DFT results

formula & space group & system & functional & remark & result \\
\hline
Li4Sc3InTe8 & C2/m & - & GGA-PBEsol & - & bulk elastic modulus 46 GPa \\
Rh-Sn compound RhSn$_{4}$ & #125 & (100) surface, thickness t = 12.6 Å & LDA & - & theoretical electronic band gap 0.00 eV \\
Cr-Rh compound CrRh$_{3}$ & #221 & - & GGA-PBEsol & - & net magnetic moment μ 0.29 Bohr magnetons per atom \\
NaO4I & C2/c & Ca substituting for Na, 1 in 4 & r²SCAN & - & substitution energy -3.01 eV \\
Ca2IrNi4Sb3 & C222 & Fe substituting for Ni (site 3 of 3), 1 in 12 & HSE & - & density of states N(E) averaged over approximately E$_{F}$ ± 0.4 eV 0.417 states/eV per atom; spin polarization ratio near the Fermi energy -6.31 %; net spin magnetisation per cell 7.536 Bohr magnetons; largest atomic spin magnetic moment 3.189 Bohr magnetons \\
Zr$_{4}$CN$_{3}$ & #123 & point defect S$_{\mathrm{C}}$, on 1 of 4 sublattice sites & GGA-PBEsol & - & density of states N(E) averaged over approximately E$_{F}$ ± 0.4 eV 0.306 states/eV per atom \\
Co-Pt-Ni compound Co$_{2}$PtNi & #139 & (100) surface, thickness t = 3.6 Å & HSE & doubtful: the cells may be in different spin or electronic states, so their differences needn't come from the stated change & vacuum work function 4.59 eV \\
Pt-Ni compound Pt$_{7}$Ni$_{2}$ & #162 & (11$\bar{2}$0) surface, thickness t = 7.1 Å & r²SCAN & - & surface energy per unit area 2.05 J m⁻² \\
Hf$_{2}$TiSe$_{4}$Te$_{2}$ & #12 & point defect La$_{\mathrm{Hf}}$, on 1 of 6 sublattice sites & rVV10 & - & density of states N(E) averaged over approximately E$_{F}$ ± 0.4 eV 0.339 states/eV per atom \\
Zr2Ta2MoC5 & C2/m & neutral Zr vacancy, 30-atom cell, from the pure elements & GGA-PBEsol & - & ΔE$_{f}$ 6.20 eV \\
La$_{3}$NPBi(010) & #11 & thickness t = 4.3 Å & r²SCAN & - & E$_{vac}$ − E$_{VBM}$ 3.11 eV \\
Ni$_{6}$Zn$_{2}$Ge (nickel zinc germanide) & #189 & (10$\bar{1}$0) surface, thickness t = 5.9 Å & HSE & - & vacuum work function 4.66 eV \\
Ni-Au-Sn compound NiAuSn$_{2}$ & #59 & (100) surface, thickness t = 5.8 Å & r²SCAN & - & mean nearest-neighbour (NN) spacing 2.605 Å; distance between the top and bottom atomic planes of the slab 4.331 Å; minimum interatomic distance 2.516 Å \\
WMo3Se8 & P-6m2 & P substituting for Se (site 3 of 4), 3.12% P & r2SCAN+D3(BJ) & - & cell length a 3.303 Å; cell length c 25.84 Å; mean dopant–neighbour distance over the 3 closest atoms 2.399 Å; relative change in mean atomic volume -0.646 % \\
ScPt2Ga7 & Fmmm & Si substituting for Ga (12-fold site), 1 in 21 & GGA-PBEsol & - & density of states N(E) averaged over approximately E$_{F}$ ± 0.4 eV 0.280 states/eV per atom \\
ScInO (scandium indium oxide) & #166 & - & r²SCAN & - & theoretical electronic band gap 0.00 eV \\
cesium tetrahydridoborate(001) & #216 & thickness t = 14.4 Å & GGA-PBEsol & - & E$_{vac}$ − E$_{VBM}$ 6.37 eV \\
K$_{2}$NaAlP$_{2}$ (potassium sodium aluminum phosphide) & #72 & point defect Hg$_{\mathrm{Na}}$, with 10% mercury & HLE16 & - & theoretical occupied-unoccupied gap 0.345 eV \\
Mg2NiGa3 & Cmcm & (010) surface, 12.7 Å film & r²SCAN & - & surface energy per unit area 1.19 J m⁻² \\
Ba-Ir-Cu compound Ba$_{2}$IrCu & #160 & point defect V$_{\mathrm{Cu}}^{0}$, pure-element reservoirs, 28-atom supercell & HSE & doubtful: it includes the strain energy of another functional's geometry & ΔE$_{f}$ 0.93 eV \\
Sr-Cu-Ga compound Sr$_{4}$Cu$_{3}$Ga & #25 & point defect V$_{\mathrm{Sr}}^{0}$ (next to 6 Cu, 1 Ga and 6 Sr), 32-site supercell & HSE & - & density of states N(E) averaged over approximately E$_{F}$ ± 0.4 eV 0.551 states/eV per atom \\
Ti-Ru-Ga compound Ti$_{4}$Ru$_{5}$Ga & #123 & point defect Si$_{\mathrm{Ga}}$, on 1 of 4 sublattice sites & HISS & - & density of states N(E) averaged over approximately E$_{F}$ ± 0.4 eV 0.136 states/eV per atom \\
BaZn3Ga & I4mm & (100) surface, 6.7 Å film & BEEF-vdW & - & vacuum work function 3.40 eV \\
Ta-Rh compound TaRh$_{7}$ & #225 & point defect O$_{\mathrm{i}}^{0}$, Rh-rich environment, 32 atoms per supercell & GGA-PBEsol & - & ΔE$_{f}$ 0.56 eV \\